DFT results

Compound  Symmetry  Case  Functional  Mean radial shift ⟨Δr⟩ of the defect's first neighbours (negative if inward) [Å]  Maximum host-atom displacement Δr_max [Å]
Cu2 Se2 Si1 Te2 Zn1  #42  neutral Se vacancy (VSe), supercell of 32 atoms  PBEsol  -0.753  1.150
Ga6 Ir2 Rh1  #164  neutral Ir vacancy (VIr), supercell of 36 atoms  r2SCAN  -0.076  0.326
Al5 Cu7 Zr1  #5  neutral Cu vacancy (VCu) (site 1 of 3), supercell of 26 atoms  r2SCAN  -0.012  0.074
C5 Ge1 Si6  #115  neutral C vacancy (VC) (site 3 of 3), supercell of 48 atoms  r2SCAN  -0.045  0.091